Calculated properties

GaCu2Ca2, (100) film, roughly 8 angstroms thick; PBEsol; electron work function: 3.19 eV
wurtzite BN, arsenic atom occupying a nitrogen lattice site, on 1 of 36 sublattice sites; r2SCAN+D4; energy of substitution: 9.96 eV
AlPt3Y2Ge4 (space group P-4m2), silicon atom occupying a germanium lattice site (site 3 of 3), on 1 of 16 sublattice sites; r²SCAN; a: 4.050 angstrom; lattice parameter c: 11.12 angstrom; average bond length at the dopant site (5 nearest neighbors): 2.473 angstrom; relative change in volume per atom: -0.323 %
ThOPo (space group P4/nmm); HSE06+D3(BJ); calculated smallest valence-to-conduction band gap at the same k-point: 1.160 eV; hole conductivity effective mass (directional harmonic mean): 0.295 mₑ
Sn2Ca4N, (001) film, approximately 7 Å thick, indexed in the ordered unit cell, with Sr on the outermost Ca sites; HSE06; electron work function: 2.78 eV
Zn4Pd5Ta (space group P4/mmm), (110) face, 8.0 Å thick; r2SCAN+SOC; electron work function: 4.47 eV
CsCl-type HgCa (space group Pm-3m), (110) face, 13.1 Å thick; rev-vdW-DF2; electron work function: 3.33 eV
TiS3 (space group P2_1/m), bismuth atom occupying a sulfur lattice site (site 2 of 3), on 1 of 24 sublattice sites; r2SCAN+D3(BJ); a: 5.008 angstrom; lattice parameter b: 3.390 angstrom; lattice parameter c: 8.936 angstrom; d_avg (doped site to nearest atom): 2.498 angstrom; relative change in volume per atom: 2.111 %
Cu3Ge (space group P6_3/mmc), silver atom occupying a copper lattice site, on 1 of 18 sublattice sites; v2-sregTM; near-Fermi-level density of states (DOS, window half-width ≈ 0.4 eV): 0.274 states/eV per atom
Ga3In5N8 (space group Pm), neutral antisite gallium on the indium sublattice (site 3 of 5), pure-element reservoirs, 32-atom supercell; r²SCAN; energy of formation: -0.71 eV
AlAgSe2O8 (space group C2/m), germanium atom occupying an aluminum lattice site, on 1 of 4 sublattice sites; r²SCAN; energy of substitution: 6.01 eV
BiInSe2 (space group R-3m), (10-10) face, 11.0 Å thick; PBEsol; ionization potential: 4.46 eV
Ni2YbSi2 (space group I4/mmm); PBEsol; average volume per atom: 14.4 Å^3/atom
TiHf2Se4Te2, neutral selenium vacancy (site 2 of 4) in a sheet, calculated in a cell of 27 atoms; MS-PBEl (remark: doubtful); electron work function: 4.68 eV
ReAgF6 (space group R-3), Mn substituting for Re, 1 in 4; r²SCAN; near-Fermi-level density of states (DOS, window half-width ≈ 0.4 eV): 0.320 states/eV per atom; spin polarization ratio near the Fermi energy: 90.10 %; total spin moment per cell: 8 μB; maximum local spin moment: 2.625 μB
AuPd2Pt (space group C2/m); PET-OMat-S (machine-learned potential); elastic stiffness c44: 35.53 GPa; Poisson's ratio from the Hill-averaged bulk and shear moduli: 0.392; aggregate compressional wave velocity V_P: 3.815 km s⁻¹; S-wave velocity of the polycrystalline material: 1.608 km s⁻¹; Debye characteristic temperature from elastic data: 215.0 K